Calculated properties

With DFT (r2SCAN), we obtain for the potassium beryllium phosphide KBeP (space group P6₃/mmc) a softest optical mode frequency at q = 0 (negative if unstable) of 94.95 cm⁻¹, a lattice thermal conductivity at 300 K, averaged over x, y and z of 15.23 W/m-K, a phonon thermal conductivity κph in the plane normal to c at 300 K of 20.08 W/m-K, a lattice thermal conductivity κL along c at 300 K of 5.542 W/m-K and a directionally averaged lattice thermal conductivity at 300 K without isotope scattering of 15.51 W/m-K.

Calculations on Sn2Si3Ge3 (space group Pm) (+1% uniaxial strain along [001]) with DFT (r2SCAN) yield a softest optical mode frequency at q = 0 (negative if unstable) of 48.53 cm⁻¹.

Calculations on Ag₂HgGeSSe₃ (space group Cm) (+0.5% biaxial strain in the (001) plane) with DFT (r2SCAN) yield a softest optical mode frequency at q = 0 (negative if unstable) of 18.10 cm⁻¹.

With SevenNet-l3i5 (machine-learned potential), we obtain for TiZrInGa intermetallic (space group P4mm) (remark: doubtful: it relaxed to a cell whose proportions differ from the given one's by over 8%) a softest optical mode frequency at q = 0 (negative if unstable) of 100.0 cm⁻¹.

With DFT-PBEsol, we obtain for CaSb₂SnO₆ (space group R3) (+1.5% shear strain between [1-100] and [0001]) a softest optical mode frequency at q = 0 (negative if unstable) of 64.77 cm⁻¹, a relative permittivity εr (electronic contribution, averaged over directions) of 4.484 and a directionally averaged long-wavelength refractive index of 2.118.

With rVV10, we obtain for HfZrSe₃Te (space group P3m1) (-1.5% uniaxial strain along [1-100]) a softest optical mode frequency at q = 0 (negative if unstable) of 22.00 cm⁻¹.

With DFT-PBEsol, we obtain for the barium strontium cobalt oxide BaSrCo₃O₅ (space group Amm2) a softest optical mode frequency at q = 0 (negative if unstable) of 59.14 cm⁻¹.

With rVV10, we obtain for 1T-PdSe₂ (at 1 GPa) a softest optical mode frequency at q = 0 (negative if unstable) of 102.0 cm⁻¹.

With hybrid DFT (HSE06), we obtain for NiAs-type PtSn (space group P6₃/mmc) (+1.5% biaxial strain in the (0001) plane) a softest optical mode frequency at q = 0 (negative if unstable) of 68.80 cm⁻¹.

Calculations on Ta4W (space group R-3m) (-1.5% uniaxial strain along [11-20]) with DFT (r2SCAN) yield a softest optical mode frequency at q = 0 (negative if unstable) of 128.7 cm⁻¹.

Calculations on the cobalt zirconium germanide Co₂ZrGe₂ (space group I4/mmm) (+1.6% biaxial strain in the (110) plane) with PET-OMat-S (machine-learned potential) yield a softest optical mode frequency at q = 0 (negative if unstable) of 118.0 cm⁻¹.

With PET-OMAD-S+D3(BJ) (machine-learned potential), we obtain for Al7P2As3Sb2 (space group R3m) a softest optical mode frequency at q = 0 (negative if unstable) of 34.31 cm⁻¹, a lattice thermal conductivity at 300 K, averaged over x, y and z of 18.93 W/m-K, a phonon thermal conductivity κph in the plane normal to c at 300 K of 22.57 W/m-K, a lattice thermal conductivity κL along c at 300 K of 11.65 W/m-K and a directionally averaged lattice thermal conductivity at 300 K without isotope scattering of 19.07 W/m-K.

With MACE-MPA-0 (machine-learned potential), we obtain for W5Ag (space group Cmmm) a softest optical mode frequency at q = 0 (negative if unstable) of 63.66 cm⁻¹.

Calculations on LaAg₂Al₂ intermetallic (space group I4/mmm) (+1.5% biaxial strain in the (110) plane, other dimensions held) with PET-MAD-S 1.6 (machine-learned potential) (remark: doubtful: it relaxed to a cell whose proportions differ from the given one's by over 8%) yield a softest optical mode frequency at q = 0 (negative if unstable) of 77.96 cm⁻¹.

With MACE-MPA-0+D3(BJ) (machine-learned potential), we obtain for the strontium bismuth selenide Sr₃Bi₂Se₆ (space group R-3m) (-0.5% uniaxial strain along [1-100]) a softest optical mode frequency at q = 0 (negative if unstable) of 26.53 cm⁻¹.

With SevenNet-0 (machine-learned potential), we obtain for Hg₂SnSiBi₄ (space group I-4) a softest optical mode frequency at q = 0 (negative if unstable) of 20.07 cm⁻¹.